DFT results

At the r2SCAN level, H2O5Pa2Rb3 in I4/mmm shows an unscreened intraband plasma energy of 0.27 eV, a minimum unscreened plasma energy over polarizations of 0.03 eV, an onset of interband transitions of 4.74 eV, a solar absorptance at zero transmittance of 90 %, a luminous transmittance of a 10 nm thick film of 97 % and a hyperbolic window width of 0.00 eV. According to r2SCAN, Ta4Nb2W5 in P-1 has an unscreened intraband plasma energy of 6.53 eV, a minimum unscreened plasma energy over polarizations of 6.16 eV, a position of the lowest plasmon resonance of 23.75 eV, a −ε1/ε2 at 633 nm of 0.13, a solar absorptance at zero transmittance of 34 % and a luminous transmittance of a 10 nm thick film of 21 %. At the r2SCAN level, Mg2Ni2Zn in P4/mbm shows an unscreened intraband plasma energy of 5.17 eV, a minimum unscreened plasma energy over polarizations of 4.49 eV, a position of the lowest plasmon resonance of 12.99 eV, a −ε1/ε2 at 633 nm of 0.03, a solar absorptance at zero transmittance of 38 % and a luminous transmittance of a 10 nm thick film of 24 %. At the r2SCAN level, Al2Ga7Y3 in Cmmm shows an unscreened intraband plasma energy of 4.27 eV, a minimum unscreened plasma energy over polarizations of 3.41 eV, a position of the lowest plasmon resonance of 14.15 eV, a −ε1/ε2 at 633 nm of 0.09, a solar absorptance at zero transmittance of 35 % and a luminous transmittance of a 10 nm thick film of 15 %.